* NbWS2Se2 (Pm): r2SCAN+rVV10 D(E) averaged from about 0.2 eV below to about 0.2 eV above E_F 0.370 states/eV per atom
* rock-salt HfC (Fm-3m), (110) surface, 8.2 Å film: r2SCAN D(E) averaged from about 0.2 eV below to about 0.2 eV above E_F 0.347 states/eV per atom
* Nb2Mo3, (100)-oriented slab, ~13 Å thick ({211} of the parent cubic lattice): PBE D(E) averaged from about 0.2 eV below to about 0.2 eV above E_F 0.756 states/eV per atom
* TiNbCu2 (P4mm), (110) surface, 8.8 Å film: r2SCAN D(E) averaged from about 0.2 eV below to about 0.2 eV above E_F 0.826 states/eV per atom
* B2 cobalt monosilicide (110), 9.7 Å thick film: PBEsol D(E) averaged from about 0.2 eV below to about 0.2 eV above E_F 0.642 states/eV per atom, spin polarization ratio near the Fermi energy -0.68 %, largest single-site spin moment (m_max) 0.538 μ_B
* LaAu3, (0001) film, about 7 Å thick, with Li for the outermost La: PBEsol D(E) averaged from about 0.2 eV below to about 0.2 eV above E_F 0.370 states/eV per atom
* InAlAsSb (11-20) (R3m, rhombohedral), 5.8 Å thick film: PBEsol (remark: doubtful: the cell's symmetry or starting geometry may have kept it from a lower structure) D(E) averaged from about 0.2 eV below to about 0.2 eV above E_F 0.370 states/eV per atom
* TiWN (P3m1, trigonal): PBE D(E) averaged from about 0.2 eV below to about 0.2 eV above E_F 0.428 states/eV per atom, ⟨v_F⟩ 5.204 10⁵ m/s
* RuCo (001) (P2/m, monoclinic), 6.4 Å thick film: PW91 D(E) averaged from about 0.2 eV below to about 0.2 eV above E_F 1.584 states/eV per atom, spin polarization ratio near the Fermi energy -21.03 %, largest single-site spin moment (m_max) 1.435 μ_B
* CaCo2Ge2 (101) (I4/mmm, tetragonal), 3.7 Å thick film: optB86b-vdW D(E) averaged from about 0.2 eV below to about 0.2 eV above E_F 1.008 states/eV per atom
* TaNbC2, (10-10) film, about 8 Å thick, with Si for the outermost C: PBE D(E) averaged from about 0.2 eV below to about 0.2 eV above E_F 0.742 states/eV per atom
* ZrSi2, (001) film, about 9 Å thick: PBE D(E) averaged from about 0.2 eV below to about 0.2 eV above E_F 0.384 states/eV per atom
* Y2C2IBr (Cm, monoclinic), free-standing 2D crystal, 1L: PBE+D3(BJ) D(E) averaged from about 0.2 eV below to about 0.2 eV above E_F 0.296 states/eV per atom
* NbWSi4, (010)-oriented slab, approximately 12 Å in thickness, {001}-oriented in the parent tetragonal frame, germanium in place of the outermost silicon: PBE D(E) averaged from about 0.2 eV below to about 0.2 eV above E_F 0.482 states/eV per atom
* MoReS4 (Cm, monoclinic), free-standing 2D crystal, 2 layers thick: PBE+D3(BJ) D(E) averaged from about 0.2 eV below to about 0.2 eV above E_F 0.463 states/eV per atom
* TaWMo, (010)-oriented slab, roughly 14 angstroms thick, using the ordered phase's crystallographic axes, outermost molybdenum atoms replaced by ruthenium: AM05 D(E) averaged from about 0.2 eV below to about 0.2 eV above E_F 0.648 states/eV per atom
* β-molybdenum monoboride (001), 7.7 Å thick film: PBE D(E) averaged from about 0.2 eV below to about 0.2 eV above E_F 0.675 states/eV per atom
* AuIn2 (111) (Fm-3m, cubic), 3.8 Å thick film: PBE+D3(BJ) (remark: doubtful) D(E) averaged from about 0.2 eV below to about 0.2 eV above E_F 0.421 states/eV per atom
* Ni3Ga4 (C2/m), (001) surface, 9.1 Å film: PBEsol (remark: doubtful) D(E) averaged from about 0.2 eV below to about 0.2 eV above E_F 0.522 states/eV per atom
* titanium monosilicide, (010)-oriented slab, t ≈ 8 Å, outermost Ti atoms replaced with W: LDA+SOC D(E) averaged from about 0.2 eV below to about 0.2 eV above E_F 0.696 states/eV per atom
* ε-tantalum nitride (10-11) (P-62m, hexagonal), 7.3 Å thick film: PBE D(E) averaged from about 0.2 eV below to about 0.2 eV above E_F 0.430 states/eV per atom
* HfTe2 (P-3m1): r2SCAN D(E) averaged from about 0.2 eV below to about 0.2 eV above E_F 0.222 states/eV per atom, ⟨v_F⟩ 4.712 10⁵ m/s
* RuRhAl2, (110) film, about 10 Å thick, with Ge for the outermost Al: r2SCAN D(E) averaged from about 0.2 eV below to about 0.2 eV above E_F 0.417 states/eV per atom
* TiGeSb, (100)-oriented slab, t ≈ 7 Å, outermost Sb atoms replaced with Lu: PBE D(E) averaged from about 0.2 eV below to about 0.2 eV above E_F 0.809 states/eV per atom, spin polarization ratio near the Fermi energy 16.05 %, largest single-site spin moment (m_max) 0.411 μ_B
* alpha-manganese telluride (10-10), 3.7 Å thick film: LDA (remark: not the ground state) D(E) averaged from about 0.2 eV below to about 0.2 eV above E_F 0.861 states/eV per atom, spin polarization ratio near the Fermi energy 6.82 %, largest single-site spin moment (m_max) 4.127 μ_B
* ScCu2N2I (P-6m2), (11-20) surface, 4.8 Å film: LDA D(E) averaged from about 0.2 eV below to about 0.2 eV above E_F 0.823 states/eV per atom
* PtIn2 (Fm-3m), (111) surface, 14.9 Å film: PBE D(E) averaged from about 0.2 eV below to about 0.2 eV above E_F 0.420 states/eV per atom
* CoNiSi4, (100)-oriented slab, ≈8-Å-thick layer, film plane {110} in the underlying cubic frame, outermost Co exchanged for Ir: LDA D(E) averaged from about 0.2 eV below to about 0.2 eV above E_F 0.329 states/eV per atom
* SrCaNi4As4 (C2/m): WC D(E) averaged from about 0.2 eV below to about 0.2 eV above E_F 0.520 states/eV per atom
* HfZr (11-20) (P-6m2, hexagonal), 7.9 Å thick film: PBEsol (remark: doubtful) D(E) averaged from about 0.2 eV below to about 0.2 eV above E_F 0.943 states/eV per atom
* Ti2AgIn (110) (P4mm, tetragonal), 7.0 Å thick film: optB88-vdW D(E) averaged from about 0.2 eV below to about 0.2 eV above E_F 1.427 states/eV per atom
* MnCu (10-10) (R-3m, rhombohedral), 4.2 Å thick film: PBEsol (remark: doubtful) D(E) averaged from about 0.2 eV below to about 0.2 eV above E_F 1.337 states/eV per atom